{"compound": "Ga5AlAsSb5", "space_group": "Cm, monoclinic", "method": "PBE", "V/N [A^3/atom]": 29}
{"compound": "Hf5S2Se8", "space_group": "P-3m1, trigonal", "system": "ordered P-3m1 structure with 10% unlike-atom pairs", "method": "PBE", "remark": "doubtful: it includes the strain energy of another functional's geometry", "relative energy vs. P3m1 ordering [meV/atom]": -0.059}
{"compound": "ZrTiSSe3", "space_group": "P3m1, trigonal", "system": "at 3 gigapascals", "method": "rev-vdW-DF2", "cell length a [Å]": 3.561, "lattice constant c [Å]": 11.48, "theoretical density [g/cm³]": 5.373, "average nearest-neighbor distance [Å]": 2.566, "average Zr-site bond length (6 nearest neighbors) [Å]": 2.653}
{"compound": "CaNSe3", "space_group": "R-3, rhombohedral", "method": "vdW-DF-cx", "D(E) averaged from about 0.2 eV below to about 0.2 eV above EF [states/eV per atom]": 0.157}
{"compound": "La2FeSnO6", "space_group": "Fm-3m", "system": "at 10 GPa", "method": "PBE", "V/N [A^3/atom]": 13}
{"compound": "Ba2LaNbO6", "space_group": "Fm-3m, cubic", "system": "in the Ba2LuNbO6 lattice", "method": "PBE0@PBE", "computed VBM–CBM gap [eV]": 5.5}
{"compound": "rutile TiO2", "space_group": "P42/mnm", "system": "+2.4% uniaxial strain along [001], other dimensions held", "method": "PBE", "lowest ω_opt(Γ) (< 0 if imaginary) [cm⁻¹]": -170.4, "average ε∞": 8.125, "directionally averaged long-wavelength refractive index": 2.850, "experiment": "unstrained TiO2 (rutile, P42/mnm): electronic permittivity 7.3 (square of refractive index), refractive index 2.903 (at 589 nm, higher of two principal indices)"}
{"compound": "CdZnTe2", "space_group": "R3m, rhombohedral", "system": "(0001)-plane biaxial strain: -2.25%", "method": "bond-order (force field)", "V/N [A^3/atom]": 30}
{"compound": "tin(II) oxide (SnO)", "system": "ultrathin sheet", "method": "r2SCAN", "cell length a [Å]": 3.765, "average nearest-neighbor distance [Å]": 2.219, "vertical distance between the top and bottom atoms [Å]": 2.351}
{"compound": "CuNiAuZn", "space_group": "F-43m, cubic", "method": "PBEsol", "theoretical density [g/cm³]": 12.22, "average nearest-neighbor distance [Å]": 2.570, "cell length a [Å]": 5.935, "average Cu-site bond length (8 nearest neighbors) [Å]": 2.570}
{"compound": "Mg2Zn3S4Se", "space_group": "R3m, rhombohedral", "method": "PET-OMAD-S (machine-learned potential)", "V/N [A^3/atom]": 21}
{"compound": "TaCu", "space_group": "Pm-3m, cubic", "system": "initial symmetry P4/mmm", "method": "r2SCAN", "remark": "doubtful", "D(E) averaged from about 0.2 eV below to about 0.2 eV above EF [states/eV per atom]": 0.364, "average vF [10⁵ m/s]": 3.461}
{"compound": "NbTaAl10", "space_group": "P312, trigonal", "method": "PET-OMat-S (machine-learned potential)", "shear modulus (VRH average) [GPa]": 77.13, "Hill Young's modulus EH [GPa]": 186.4, "elastic stiffness c11 [GPa]": 190.7, "elastic stiffness c12 [GPa]": 53.91, "elastic stiffness c13 [GPa]": 64.85, "elastic stiffness c33 [GPa]": 212.8}
{"compound": "CsSrBr3", "space_group": "Pnma", "system": "-0.75% uniaxial strain along [010]", "method": "PBEsol", "longest Br bond length in the first coordination shell [Å]": 3.015, "mean transverse strain ε_trans [%]": 0.208}
{"compound": "GaAlN2", "space_group": "P3m1, trigonal", "system": "ε_[0001] = -1%, uniaxial", "method": "PBEsol", "electron effective mass [m0]": 0.24}
{"compound": "TaTiSi4", "space_group": "Amm2", "system": "on the lattice of ZrTiSi4", "method": "PBEsol", "D(E) averaged from about 0.2 eV below to about 0.2 eV above EF [states/eV per atom]": 0.481}
{"compound": "PtAgCu4", "space_group": "Pm, monoclinic", "method": "EAM (force field)", "remark": "without LO-TO splitting", "top zone-centre optical mode [cm⁻¹]": 254}
{"compound": "PdPt2Ni3Si6", "space_group": "P4mm, tetragonal", "method": "optB88-vdW", "V/N [A^3/atom]": 14}
{"compound": "Al6PN5", "space_group": "P31m", "method": "PBE", "electron effective mass [m0]": 0.29}
{"compound": "InGaN2", "space_group": "P3m1, trigonal", "method": "PET-MAD-S 1.6 (machine-learned potential)", "V/N [A^3/atom]": 13}
{"compound": "Ba2RuSnO6", "space_group": "P4/mmm", "method": "MACE-MPA-0 (machine-learned potential)", "V/N [A^3/atom]": 14}
{"compound": "Cd2AlO4", "space_group": "Fd-3m", "method": "SCAN", "remark": "doubtful", "D(E) averaged from about 0.4 eV below to about 0.4 eV above EF [states/eV per atom]": 0.583}
{"compound": "BiTeF", "space_group": "P6_3mc, hexagonal", "method": "PBEsol+D3(BJ)", "elastic stiffness c13 [GPa]": 28.37, "elastic stiffness c33 [GPa]": 56.43, "elastic stiffness c44 [GPa]": 2.74, "νH": 0.395}
{"compound": "RuPt2NiSi4", "space_group": "Pm, monoclinic", "method": "r2SCAN", "theoretical density [g/cm³]": 9.849, "average nearest-neighbor distance [Å]": 2.370, "cell length a [Å]": 5.422, "unit-cell edge length b [Å]": 3.417, "lattice constant c [Å]": 6.026, "β angle of the conventional unit cell [°]": 90.52}